{"formula": "Tl2CsScF6", "sg": "I4/m", "case": "at 8 GPa", "xc": "r²SCAN", "volumetric strain [%]": -13.81}
{"formula": "IrCo2Pt", "sg": "I-4m2", "case": "-1% biaxial strain in the (100) plane", "xc": "SevenNet-0 (machine-learned potential)", "E_strained − E_unstrained [meV/atom]": 1.018, "mean in-plane stress σ∥ (positive = tensile) [GPa]": -1.233}